Calculated properties

## Sc4CTe2Se (space group P2/m, no. 10)
r2SCAN results
imaginary part of the interband dielectric function at 0.5 eV: 22
imaginary part of the interband dielectric function at 0.75 eV: 12
imaginary part of the interband dielectric function at 1 eV: 12
imaginary part of the interband dielectric function at 1.25 eV: 10
imaginary part of the interband dielectric function at 1.5 eV: 9.2
imaginary part of the interband dielectric function at 2 eV: 6.5